Q: What does DFT (r2SCAN) give for YbMgPd in Pnma?
A: The ρλ along the worst axis is 21.6 ×10⁻¹⁶ Ω m².

Task: estimate the DFT (r2SCAN) result for La4Al5Br2 in Cmmm.
Answer: ρλ along the worst axis 69.0 ×10⁻¹⁶ Ω m²

Task: estimate the DFT (r2SCAN) result for Cr2MnGa in Imm2.
Answer: ρλ along the worst axis 63.1 ×10⁻¹⁶ Ω m²

Task: estimate the DFT (r2SCAN) result for Ca1 Ga5 Ir2 in Immm.
Answer: ρλ along the worst axis 21.5 ×10⁻¹⁶ Ω m²